First-principles data

- Ga2Al2N3As (Cm), neutral Al-on-Ga antisite (site 4 of 4), 32-atom cell, from the pure elements: r2SCAN defect formation energy -1.18 eV
- Po (R-3m), neutral C interstitial, 32-atom cell, from the pure elements: PBEsol defect formation energy 5.17 eV
- trigonal V3TiC2Ge2 (P3m1, no. 156), Va_V^× (site 3 of 3), 32-atom simulation cell, with respect to the elemental phases: vdW-DF3-opt1 (remark: doubtful: it includes the strain energy of another functional's geometry) defect formation energy 3.36 eV
- rhombohedral Al3Ga3InN7 (R3m, no. 160), Va_Ga^× (site 2 of 3), 42-atom simulation cell, with respect to the elemental phases: SOGGA (remark: doubtful: it includes the strain energy of another functional's geometry) defect formation energy 7.69 eV
- tetragonal Sc4Y2Ge3O2 (I4/mmm, no. 139), Va_Ge^× (9-fold site), 33-atom simulation cell, with respect to the elemental phases: SevenNet-l3i5 (machine-learned potential) defect formation energy 2.40 eV
- Sr2PdPt3Sb4 (P-4m2), neutral Sb-on-Sr antisite, 30-atom cell, from the pure elements: PBEsol defect formation energy 2.72 eV
- tetragonal MoRh2O6 (P42/mnm, no. 136), Va_O^× (site 2 of 2), 36-atom simulation cell, with respect to the elemental phases: PBEsol defect formation energy 3.17 eV
- orthorhombic Sn2Pb2MgSe5 (Imm2, no. 44), Se_Pb^× (site 2 of 2), 30-atom simulation cell, with respect to the elemental phases: HSE06 (remark: doubtful: it includes the strain energy of another functional's geometry) defect formation energy 2.00 eV
- InGa2AlSb4 (P-42m), neutral In vacancy, 32-atom cell, from the pure elements: r2SCAN+D4 defect formation energy 2.80 eV
- MgPb3S3Se (P1), neutral Pb vacancy (site 1 of 3), 32-atom cell, from the pure elements: optB86b-vdW (remark: doubtful: it includes the strain energy of another functional's geometry) defect formation energy 2.33 eV
- tetragonal FeCo (P4mm, no. 99), B_i^×, Co-rich limit, 32-atom supercell: r2SCAN defect formation energy 1.74 eV
- trigonal Al2Au3NiZr2 (P3m1, no. 156), Va_Zr^× (next to 6 Al, 7 Au and 1 Ni), 32-atom simulation cell, with respect to the elemental phases: SevenNet-0 (machine-learned potential) defect formation energy 1.87 eV
- Mg7Sc (I4/mmm), neutral Sc vacancy, 72-atom cell, Mg-rich: PET-MAD-S 1.6 (machine-learned potential) defect formation energy 1.09 eV
- cubic AuMg7 (Fm-3m, no. 225), N_i^×, Au-rich limit, 64-atom supercell: r2SCAN+D3(BJ)-ATM (remark: doubtful: the cell's symmetry or starting geometry may have kept it from a lower structure) defect formation energy -1.30 eV
- ScIn2N3 (P3m1), neutral Sc-on-In antisite (site 1 of 2), 24-atom cell, from the pure elements: TM (remark: doubtful: it includes the strain energy of another functional's geometry) defect formation energy -3.29 eV
- tetragonal GaPd14V (P4/mmm, no. 123), Ga_Pd^× (site 5 of 5), 32-atom simulation cell, with respect to the elemental phases: SG4 (remark: doubtful: it includes the strain energy of another functional's geometry) defect formation energy -1.70 eV
- NaMg2AlS4 (I-42m), neutral Na vacancy, 64-atom cell, from the pure elements: HSE06 (remark: doubtful: it includes the strain energy of another functional's geometry) defect formation energy 4.14 eV
- cubic Cr4MoHf (F-43m, no. 216), Va_Hf^×, 24-atom simulation cell, with respect to the elemental phases: SevenNet-0 (machine-learned potential) defect formation energy 4.41 eV
- La2NiIn10 (I4/mmm), neutral In-on-La antisite, 26-atom cell, from the pure elements: vdW-DF-cx (remark: doubtful: it includes the strain energy of another functional's geometry) defect formation energy 1.89 eV
- LaPt4Ni (P-31m), neutral La vacancy (next to 18 Pt), 36-atom cell, from the pure elements: r2SCAN defect formation energy 6.14 eV
- MgSc2MoO6 (R3), neutral Sc-on-Mo antisite, 40-atom cell, from the pure elements: BEEF-vdW (remark: doubtful: it includes the strain energy of another functional's geometry) defect formation energy -5.34 eV
- monoclinic Nb4TaGe3 (C2/c, no. 15), Nb_Ta^×, 32-atom simulation cell, with respect to the elemental phases: PBEsol defect formation energy -0.16 eV
- Sn7SiGe8 (Cm), neutral Ge vacancy (site 5 of 8), 48-atom cell, from the pure elements: HSE06 (remark: doubtful: it includes the strain energy of another functional's geometry) defect formation energy 0.78 eV
- monoclinic Zn6S5Se (Pm, no. 6), Va_S^× (site 5 of 5), 24-atom simulation cell, with respect to the elemental phases: LDA (remark: doubtful: it includes the strain energy of another functional's geometry) defect formation energy 4.37 eV